[rVV10] TiPt2Se3Te3 in P3m1, neutral platinum vacancy (V_{Pt}) (next to 3 Se and 3 Te), supercell of 36 atoms (remark: doubtful): density of states within about 0.4 eV of the Fermi level = 0.607 states/eV per atom, largest spin moment on one atom = 0.295 μB